Formula; Symmetry; Case; Method; Remark; Result
rhombohedral LaAlO3; R-3c; Mg on Al's site; r²SCAN; -; "minimum Mg–O interatomic distance in charge state 0 1.98 Å; off-centre displacement of the Mg atom at charge 0 0.02 Å; minimum Mg–O interatomic distance in charge state -1 1.99 Å; off-centre displacement of the Mg atom at charge -1 0.00 Å"
YAG (Y3Al5O12); -; Mg dopant on an Y site (MgY); DD-RSH-CAM; this charge state isn't settled; "minimum Mg–O interatomic distance in charge state +3 1.96 Å; off-centre displacement of the Mg atom at charge +3 0.67 Å"